DFT results

- tetragonal Cu<sub>4</sub>Nb<sub>5</sub>Si<sub>4</sub>(001) surface in I4/m, top layer Cu4Nb5Si4, then Cu4Nb5Si4: r²SCAN tensile surface stress averaged over directions 2.6 N/m
- cubic CoCr<sub>4</sub>NiS<sub>8</sub>(310) surface in F-43m, top layer half a layer of S, then Cr (out of NiCoCr<sub>2</sub>), half a layer of S, half a layer of Cr<sub>2</sub>S<sub>4</sub>, half a layer of S, NiCoCr (out of NiCoCr<sub>2</sub>), half a layer of S and Cr<sub>2</sub>S<sub>4</sub>: r²SCAN tensile surface stress averaged over directions -0.2 N/m
- D019 Co<sub>3</sub>Pt(10-11) surface, top layer 2 Co, then CoPt: r²SCAN tensile surface stress averaged over directions 1.9 N/m
- monoclinic Au<sub>2</sub>F<sub>8</sub>Mg(010) surface in P2<sub>1</sub>/c, top layer F, then AuF<sub>2</sub> (out of AuF<sub>3</sub>), F (out of AuF<sub>3</sub>) and Mg: r²SCAN tensile surface stress averaged over directions 0.0 N/m
- orthorhombic Ag<sub>3</sub>BaSr(021) surface in Cmcm, top layer Ag (out of BaAg), then Ba (out of BaAg) and Ag: r²SCAN tensile surface stress averaged over directions 0.1 N/m
- ScNi2In in Fm-3m, (100) surface, ending in half a plane of Ni over ScIn: r²SCAN tensile surface stress averaged over directions 0.8 N/m
- SrMg3Ga in P21/m, (10-1) surface, ending in Sr over Mg: r²SCAN tensile surface stress averaged over directions 0.5 N/m
- Nb9WO25 in C2, (100) surface, ending in half a plane of O over NbO: r²SCAN+U tensile surface stress averaged over directions 1.9 N/m
- rhombohedral La<sub>6</sub>O<sub>12</sub>Ta(21-31) surface in R-3, top layer O, then O and 2 O: r²SCAN tensile surface stress averaged over directions 1.0 N/m
- trigonal O<sub>6</sub>Ti<sub>2</sub>W(0001) surface in P-31m, top layer half a layer of W, then 3 O: r²SCAN tensile surface stress averaged over directions -4.5 N/m
- orthorhombic Bi<sub>2</sub>CuS<sub>5</sub>Sn(010) surface in Cmc2<sub>1</sub>, top layer SnS<sub>2</sub>, then Bi: r²SCAN tensile surface stress averaged over directions 1.7 N/m
- rhombohedral As<sub>2</sub>Cu<sub>4</sub>Sr(0001) surface in R-3m, top layer Cu, then Cu and As: r²SCAN tensile surface stress averaged over directions -0.6 N/m
- Ca3Zn8 in Immm, (100) surface, ending in Ca3Zn8 over Ca3Zn8: r²SCAN tensile surface stress averaged over directions 0.3 N/m
- monoclinic P<sub>2</sub>S<sub>6</sub>Sn<sub>2</sub>(010) surface in P2<sub>1</sub>/c, top layer S, then S: r²SCAN tensile surface stress averaged over directions 0.1 N/m
- tetragonal AlCuGeSe<sub>4</sub>(110) surface in I-4, top layer half a layer of AlSe<sub>2</sub>, then Se: r²SCAN tensile surface stress averaged over directions 0.3 N/m
- monoclinic B<sub>4</sub>Dy<sub>4</sub>F<sub>2</sub>O<sub>11</sub>(001) surface in C2/c, top layer B, then O and O: r²SCAN (remark: 4f levels left out) tensile surface stress averaged over directions 1.9 N/m
- cubic Al<sub>2</sub>Ni<sub>6</sub>Tm<sub>3</sub>(211) surface in Im-3m, top layer half a layer of Al, then Tm: r²SCAN tensile surface stress averaged over directions 0.7 N/m
- NiPt in I41/amd, (101) surface, ending in Ni over Pt: r²SCAN tensile surface stress averaged over directions 1.4 N/m
- SrGe2B2O8 in Pnma, (100) surface, ending in O (out of 3 O) over 2 B, 2 O (out of 3 O) and 2 O: r²SCAN tensile surface stress averaged over directions 0.2 N/m
- Pd5InAs in P4/mmm, (112) surface, ending in 2 Pd over PdInAs: r²SCAN tensile surface stress averaged over directions 1.6 N/m
- Sc3Pt2Au in P4/mmm, (110) surface, ending in Sc3Pt2Au over Sc3Pt2Au: r²SCAN tensile surface stress averaged over directions 2.1 N/m
- rhombohedral Fe<sub>7</sub>W<sub>6</sub>(01-12) surface in R-3m, top layer W<sub>2</sub>Fe<sub>2</sub>, then Fe: r²SCAN tensile surface stress averaged over directions 1.8 N/m
- orthorhombic Ge<sub>2</sub>IrLa(001) surface in Cmcm, top layer Ge2IrLa, then Ge2IrLa: r²SCAN tensile surface stress averaged over directions 1.7 N/m
- β-O<sub>2</sub>Se(010) surface, top layer O, then SeO: r²SCAN+rVV10 tensile surface stress averaged over directions -0.2 N/m